Computed values

r2SCAN predicts that diffusion of the interstitial N along the Σ5 (210)[001] symmetric tilt grain boundary in CsCl-type RuAl (remark: not checked against measurements) has a defect formation energy at the boundary minus that of the same defect in bulk RuAl of -0.13 eV.

r2SCAN+rVV10 gives an antiparallel bilayer of H-WTe2 with its upper layer shifted 7/12 of the cell's long diagonal from AbA AcA stacking (sites lettered from the bottom, anions in capitals, AbA BaB is at 1/3) (remark: not checked against measurements) a total energy minus that of the AbA BaB stacking sequence of 42.39 meV per unit cell and a vertical distance between the nearest atomic planes of adjacent layers of 3.771 angstrom.

HISS gives a V_O–H pair near the monoclinic HfO2(001)/amorphous SiO2 heterointerface (d = 0.8 Å from interface 2 into m-HfO2) (remark: one site in one model; a metastable level in HSE06; the passivant doesn't stay bonded at the defect; includes a wider rearrangement of the stack; its depth differs with its charge; the same calculation in HSE06 missed its lab check) a trap level Et(+3/+2) above EV of monoclinic HfO2 of 4.43 eV.

HSE06 on r2SCAN geometries predicts that an O atom (bonded to 4 In at 2.19 to 2.34 Å) in In-Ga-O in the amorphous phase (In:Ga at. ratio 3:1) (quenched structure 5, no defects) (remark: such values missed their lab check; a learned potential made the glass) has a NQCC C_Q for ¹⁷O of 3.64 MHz.

r2SCAN+rVV10 gives polar o-HfO2 co-doped on the cation sublattice with Y (6.25%) and Nb (6.25%) (biaxially strained (+2%) (001) film, single Hf28Y2Nb2O64 SQS, coherent polarization reversal by exchange of the polar and nonpolar spacer layers) (remark: not checked against measurements; the path passes a structure below both polar states) a polarization switching barrier of 12.9 meV per formula unit.

HSE06 on r2SCAN geometries gives rutile GeO2 (P42/mnm) containing 2.2×10²¹ cm⁻³ substitutional Cl on O sites (3.12% site fraction) (neutral dopants in a periodic supercell, undoped r2SCAN lattice parameters, without SOC) (remark: not checked against measurements) an rms electron–impurity matrix element times supercell volume at momentum transfer 0.90 Å⁻¹, 1.89 eV from the band edge of 59 eV Å³.

r2SCAN+rVV10 predicts that CF3COOH adsorbed on bare monoclinic HfO2(-111) (coverage 0.76 per nm², intact) (remark: not checked against measurements; at best metastable, as a reacted form is lower in r2SCAN+rVV10; a bond of the surface opens) has an adsorbate binding energy Eb (more negative = stronger binding) of -2.32 eV.

r2SCAN gives an O atom (bonded to 2 In and 1 Ga; 3.34 Å from the defect) at interstitial H (charge -1; as H on metal; nearest metals Zn at 1.7 Å, Ga at 1.7 Å, Zn at 2.6 Å, Ga at 3.2 Å and In at 3.3 Å) in amorphous In-Ga-Zn-O (In:Ga:Zn = 1:1:2) (remark: not checked against measurements; a learned potential made the glass; usually not the lowest form at this charge; includes a lasting rearrangement of the glass; without the cell's charged background, about 0.2 eV higher per unit of positive charge; with the core hole its sign may differ) an O 1s binding energy shift in the initial-state approximation, relative to the O mean in the pristine film of 0.09 eV and an initial-state contribution to the O 1s binding energy shift, referenced to the same atom with no defect present of 0.12 eV.